Calculated properties

## initially bare Si(100), with buckled dimers (p(2×2)), then modified (added HBr: 1.7 per nm²), recoil ejection of Br from the surface, kick along the outward normal to the Br atom, which has 1 Br-Si bond to the surface and is outermost, 1.18 nm² cell at 0 K, one trajectory after a recoil of 5.03 eV
r2SCAN molecular dynamics results
atomic-sphere magnetic moment of the Br at t = 16.19 fs: 0.00 Bohr magnetons
atomic-sphere magnetic moment of the Br at t = 31.59 fs: 0.00 Bohr magnetons
atomic-sphere magnetic moment of the Br at t = 51.39 fs: 0.00 Bohr magnetons
atomic-sphere magnetic moment of the Br at t = 77.79 fs: 0.00 Bohr magnetons
atomic-sphere magnetic moment of the Br at t = 106.39 fs: 0.38 Bohr magnetons
atomic-sphere magnetic moment of the Br at t = 141.59 fs: 0.41 Bohr magnetons

## adsorbate-free Rh(111), C atom (bonded to 2 F, and to 2 Rh of the surface) of intact adsorbed CF2, coverage 1.01 per nm²
PBEsol ΔSCF on r2SCAN+rVV10 geometries results
remark: its lab check passed, but had no case like this
C 1s core-level binding energy (CLBE, Fermi-level reference, aligned to one measured peak): 287.11 eV

## AlH adsorbed on W(110)
rev-vdW-DF2 results
q_Bader(ads): 0.25 e
work-function difference between the surface with and without the adsorbate, one adsorbate per 1.14 nm²: -0.29 eV
top harmonic vibrational frequency of the adsorbed species: 1343 1/cm

## amorphous mixed oxide of indium, gallium and zinc in the atomic proportions 3:1:2, Zn atom (bonded to 4 O; 3.61 Å from the defect) at interstitial H (charge -1; as H on metal; nearest metals Zn at 1.7 Å, In at 2.0 Å, Ga at 2.9 Å, Zn at 2.9 Å and Zn at 3.2 Å)
HSE06 on r2SCAN geometries results
remark: such values missed their lab check; a learned potential made the glass; usually not the lowest form at this charge
electric quadrupole interaction constant C_Q(⁶⁷Zn): -26.8 MHz

## CHNH₂(ads) → CNH₂(ads) + H(ads) on Si-terminated tetragonal MoSi₂(112)
harmonic transition-state theory on r2SCAN+rVV10//rev-vdW-DF2 results
remark: the same calculation in rev-vdW-DF2 missed its lab check on barriers
300 °C reverse rate constant per site at unit coverages, log10(k/s⁻¹): 2.4

## adsorbate-free Mo(110), C atom (in C2H6N; bonded to 3 H and N; one of 2 alike) of the adsorbed product of the step SiMe3(NMe2) → SiMe3* + NMe2*, coverage 0.89 per nm²
RPBE ΔSCF on r2SCAN+rVV10 geometries results
remark: its lab check passed, but had no case like this; the product may have lower forms
C 1s core-level binding energy (CLBE, Fermi-level reference, aligned to one measured peak): 285.35 eV

## reaction TiF₃(OH)(g) + e⁻ → TiF₂(OH)⁺(g) + F⁻(g) + e⁻
CCSD(T)//ωB97X-D3(BJ) results
remark: not checked against measurements
thermochemical threshold Eth(0 K): 11.08 eV

## bixbyite In₂O₃, V_In-Ga_In associate, charge 0, spin 1/2, on the In site with 6 O at a mean 2.19 Å and the In site with 6 O at a mean 2.19 Å, about C1 symmetry, nucleus: O with 4 In at 2.17 to 2.23 Å, 3.6 Å from the atom with the most spin
DD-PBE0 on HSE06 geometries results
a_iso(¹⁷O): -5.09 MHz
A_dip(¹⁷O) (A∥ = A_iso + 2A_dip): -3.36 MHz
¹⁷O nuclear quadrupole coupling e²Qq/h: -1.11 MHz
site spin magnetisation (Voronoi-cell integration): 0.018 electrons

## a-In-Zn-O (cation ratio In:Zn = 1:3), O atom (bonded to 3 Zn; 3.33 Å from the defect) at an O vacancy (charge +2; the missing O was bonded to 4 Zn; nearest metals Zn at 2.4 Å, Zn at 2.5 Å, Zn at 2.5 Å, Zn at 2.6 Å and Zn at 2.8 Å)
HSE06 on r2SCAN geometries results
remark: such values missed their lab check; a learned potential made the glass
¹⁷O QCC (C_Q): 4.80 MHz

## amorphous In-Ga-Zn oxide (In:Ga:Zn = 1:3:6), O atom (of a hydroxyl; neighbours Ga at 1.97 Å (which has 4 O), Zn at 2.09 Å (4 O), In at 2.52 Å (4 O); H at 0.999 Å; 1.0 Å from the defect) at interstitial H (charge -1; as a hydroxyl; nearest metals Ga at 2.4 Å, Zn at 2.6 Å, In at 2.7 Å, In at 2.7 Å and Zn at 3.0 Å)
r2SCAN results
remark: not checked against measurements; a learned potential made the glass; metals trap two of the electrons, and in HSE06 such forms are almost never as stable as charge +1; without the cell's charged background, about 0.2 eV higher per unit of positive charge; with the core hole its sign may differ
initial-state O 1s core-level binding energy shift relative to the O average in the defect-free film: 0.88 eV
O 1s BE shift (initial state only, same atom, defective minus pristine): 1.40 eV

## 4H-SiC (space group No. 186), Cl_C-C_Si associate, 4H polytype, charge +1, on the C site with 4 Si at 1.88 to 1.90 Å and the Si site with 4 C at 1.88 to 1.89 Å
r2SCAN results
remark: such values missed their lab check
initial-state shift in C 1s core-electron binding energy (ΔCEBE) from its perfect-crystal value, for a single atom 1.3 Å from the defect center: 2.11 eV
ΔEB(C 1s) relative to the perfect crystal (initial state, mean of 3 atoms 2.0 Å from the defect centre): 0.90 eV
ΔEB(C 1s) relative to the perfect crystal (initial state, mean of 2 atoms 3.4 Å from the defect centre): 0.67 eV
ΔEB(C 1s) relative to the perfect crystal (initial state, mean of 3 atoms 4.1 Å from the defect centre): -0.04 eV
initial-state shift in C 1s core-electron binding energy (ΔCEBE) from its perfect-crystal value, for a single atom 4.3 Å from the defect center: 0.73 eV

## amorphous SiO₂ with 4.1 OH per 100 Å² of surface, HfCl4 adsorbed on a full inhibitor layer of acetic acid (bound by AcOH + OH* → C2H3O2* + H2O; 3.4 per nm²), less one molecule per cell,, 1.45 nm² cell
rev-vdW-DF2//r2SCAN+rVV10 results
remark: not checked against measurements; one patch of a glass that a learned potential made; the slab has a lower form
molecular ΔE_ads (negative for binding): -1.01 eV

## polar orthorhombic (Pca21) ZrO2 with Nd on 12.5% of the cation sites and compensating vacancies on 3.12% of the O sites, stress-free, one quasi-random Zr28Nd4O62 cell, single domain, axis 1 the long one and 3 along the polarization as counted from fluorite
PBEsol results
remark: not checked against measurements; the polar phase is strongly distorted
elastic tensor component C11: 300 GPa
elastic tensor component C22: 379 GPa
elastic tensor component C33: 361 GPa
elastic tensor component C23: 134 GPa
elastic tensor component C13: 94 GPa
elastic tensor component C12: 120 GPa

## fluorinated (1̄11)-oriented slab of monoclinic HfO₂ with 18.3 × 10¹⁴ fluorine atoms per cm², ligand transfer F* + GaCl3 → Cl* + GaFCl2, which hands Cl to a top Hf atom (originally bonded to 5 F and 3 O), 1.31 nm² cell
transition-state theory on r2SCAN+rVV10 results
remark: this method missed its lab check on barriers; a higher saddle may lie on the way; other bonds change too; the products lie above the transition state; the starting site has a lower form; the surface is metastable, as it has a lower form
log10 of the rate of passing over the activation barrier in s⁻¹ per available site, gas reactant at 1 Torr, 150 °C: 3.0
log10 of the rate of passing over the activation barrier in s⁻¹ per available site, gas reactant at 1 Torr, 250 °C: 2.6
log10 of the rate of passing over the activation barrier in s⁻¹ per available site, gas reactant at 1 Torr, 350 °C: 2.3
log10 of the kinetic constant in s⁻¹ for the adsorbed molecule passing over the barrier at 150 °C: 4.1
log10 of the kinetic constant in s⁻¹ for the adsorbed molecule passing over the barrier at 250 °C: 5.7
log10 of the kinetic constant in s⁻¹ for the adsorbed molecule passing over the barrier at 350 °C: 6.8

## one molybdenum atom incorporated in delta-phase Ni₂Si at the silicon lattice site 3.1 Å below the (100) surface terminated by nickel, axes b < a < c
rev-vdW-DF2 results
remark: this method missed its lab check on pure metals; the clean slab may be magnetic
substitutional formation energy E_form (Mo supplied by solid molybdenum, Si removed to solid silicon): 2.77 eV

## unsupported (0001) nanosheet of 10 cation layers taken from the wurtzite polymorph of AlN (P6_3mc), bare
r2SCAN on r2SCAN+rVV10 geometries results
remark: not checked against measurements; unsure, as the film's gap is nearly or fully closed in r2SCAN+rVV10
electron potential energy in vacuum outside the positive polar surface minus that outside the negative one: -2.41 eV